Crystal	Space group	Case	Method	Remark	Result
vanadium(III) nitride (VN)	#194	+1% biaxial strain in the (0001) plane	PET-OMat-S (machine-learned potential)	without LO-TO splitting	top zone-centre optical mode 669 cm-1
In₄Te₂SeS	#156	-	PBE+D3(BJ)	-	G_VRH 13.20 GPa; VRH-averaged elastic modulus E 33.84 GPa; elastic tensor component C11 55.82 GPa; elastic tensor component C12 17.72 GPa; elastic tensor component C13 13.87 GPa; elastic tensor component C33 36.26 GPa